{"compound": "Rb2WF4Cl2", "space_group": "C2/m", "system": "I_Cl defect, 1 out of 8", "method": "r2SCAN+D3(BJ)", "near-Fermi-level density of states (DOS, window half-width ≈ 0.4 eV) [states/eV per atom]": 0.619}
{"compound": "Sc2InAl2N5", "space_group": "Imm2", "system": "V_Sc^× defect (site 2 of 2), supercell size: 50 atoms", "method": "r2SCAN+D3(BJ)-ATM", "calculated largest spacing between adjacent energy levels near the Fermi level [eV]": 2.102, "calculated E_LUMO − E_HOMO [eV]": 0.000}
{"compound": "Hf3Ge2", "space_group": "P4/mbm", "system": "vanadium substituting for Ge, 1 out of 12", "method": "optB86b-vdW", "remark": "doubtful: it includes the strain energy of another functional's geometry", "energy of substitution [eV]": 2.48}
{"compound": "ScPd2Sn(10-10) slab", "space_group": "P63/mmc", "system": "film thickness 11.6 Å", "method": "MS0", "remark": "doubtful", "near-Fermi-level density of states (DOS, window half-width ≈ 0.2 eV) [states/eV per atom]": 0.502}
{"compound": "MgAg8Sn2(110) slab", "space_group": "C2/m", "system": "film thickness 7.9 Å", "method": "DFT (PBEsol)", "workfunction [eV]": 4.28}
{"compound": "ZrTi3C2S2", "space_group": "P3m1", "system": "C_S^× defect (next to 6 Ti), 32 atoms per supercell, pure elements as reference", "method": "revTPSS", "remark": "doubtful: it includes the strain energy of another functional's geometry", "defect formation enthalpy ΔHf [eV]": 3.29}
{"compound": "Sr2FeTaO6(010) slab", "space_group": "P21/c", "system": "film thickness 8.4 Å", "method": "PBEsol+DMFT", "remark": "not the ground state", "largest persistent d-electron local moment in the paramagnet [Bohr magnetons]": 4.710, "instantaneous d-shell moment (maximum over sites) [Bohr magnetons]": 4.738}
{"compound": "ZrI2Cl", "space_group": "Amm2", "method": "HSE06+D3", "volume per atom [Å³ per atom]": 38.2}
{"compound": "NbW3S5Te3", "space_group": "P3m1", "system": "P_S defect (site 3 of 5), 1 out of 15", "method": "r2SCAN+D3(BJ)", "energy of substitution [eV]": 1.39}
{"compound": "Zr2Se(11-20) slab", "space_group": "P63/mmc", "system": "film thickness 5.2 Å", "method": "DFT (r2SCAN)", "near-Fermi-level density of states (DOS, window half-width ≈ 0.2 eV) [states/eV per atom]": 1.118}
{"compound": "In3Ga2P5(010) slab", "space_group": "Imm2", "system": "film thickness 10.1 Å", "method": "HSEsol", "remark": "doubtful: it includes the strain energy of another functional's geometry", "surface energy γ [J/m^2]": 0.81}
{"compound": "hafnium silicate", "space_group": "I41/amd", "system": "Re_Si defect, doped with 25% rhenium", "method": "DFT (PBEsol)", "lattice parameter a [angstrom]": 6.600, "cell length c [angstrom]": 6.207, "average bond length at the dopant site (4 nearest neighbors) [angstrom]": 1.867, "ΔV_atom/V_atom [%]": 4.601}
{"compound": "V5Se2S2", "space_group": "C2/m", "system": "neutral vanadium-on-Se antisite, 27 atoms per supercell, pure elements as reference", "method": "DFT (PBEsol)", "defect formation enthalpy ΔHf [eV]": 3.29}
{"compound": "kesterite-type copper zinc germanium sulfide", "system": "Au_Ge defect, 1 out of 5", "method": "DFT (r2SCAN)", "lattice parameter a [angstrom]": 5.317, "cell length c [angstrom]": 10.56, "average bond length at the dopant site (4 nearest neighbors) [angstrom]": 2.421, "ΔV_atom/V_atom [%]": 0.759}
{"compound": "AgZnAsO4", "space_group": "I-4", "method": "DFT (LDA)", "remark": "doubtful", "harmonic average of the effective mass of holes over crystal directions [mₑ]": 2.082}
{"compound": "BaN3Cl", "space_group": "P21/m", "system": "neutral N-on-Cl antisite, 30-atom cell", "method": "HLE16", "calculated E_LUMO − E_HOMO [eV]": 1.798}
{"compound": "MgPtAs", "space_group": "F-43m", "system": "(110) surface, 8.6 Å film", "method": "DFT (LDA)", "near-Fermi-level density of states (DOS, window half-width ≈ 0.2 eV) [states/eV per atom]": 0.379}
{"compound": "Hf3ZnGa3(100) slab", "space_group": "C2/m", "system": "film thickness 9.5 Å", "method": "DFT (r2SCAN)", "surface energy γ [J/m^2]": 1.87}
{"compound": "CrCoNiPt", "space_group": "Pmmm", "method": "LDA (VWN)", "remark": "doubtful", "calculated band gap Eg [eV]": 0.00}
{"compound": "NbNi2Al", "space_group": "P4/mmm", "system": "(110) surface, 17.6 Å film", "method": "DFT (r2SCAN)", "surface energy γ [J/m^2]": 2.12}
{"compound": "CaMgP", "space_group": "I4/mmm", "system": "Pb_Mg defect, 1 out of 10", "method": "hybrid DFT (HSE06)", "remark": "doubtful: it includes the strain energy of another functional's geometry", "energy of substitution [eV]": 1.57}
{"compound": "LaB2C", "space_group": "R-3m", "system": "Ta_La defect (3-fold site), 1 out of 6", "method": "DFT (PBEsol)", "near-Fermi-level density of states (DOS, window half-width ≈ 0.4 eV) [states/eV per atom]": 0.250}
{"compound": "MgNbCo2", "system": "slab cut parallel to the (110) plane, ≈9-Å-thick layer", "method": "hybrid DFT (HSE06)", "near-Fermi-level density of states (DOS, window half-width ≈ 0.2 eV) [states/eV per atom]": 0.438, "spin polarisation of the electronic states near the Fermi level [%]": -9.43, "highest spin moment of any atom [Bohr magnetons]": 1.647}
{"compound": "NbPd9Al2", "space_group": "P4/mmm", "system": "V_Al^× defect, supercell size: 48 atoms", "method": "mTASK", "near-Fermi-level density of states (DOS, window half-width ≈ 0.4 eV) [states/eV per atom]": 0.497}